ordered In0.8Al0.2Sb0.8As0.2 in I-4m2 by DFT-r2SCAN (remark: doubtful: the gap is so narrow that the bands may be inverted) -> hole effective mass (harmonic mean over directions) 0.054 m_0
L12 Ni3Pt, +3% [110] uniaxial strain, lateral dimensions fixed by MEAM (force field) -> energy relative to the unstrained structure 10.28 meV per atom, uniaxial stress (+ tensile, − compressive) 8.707 GPa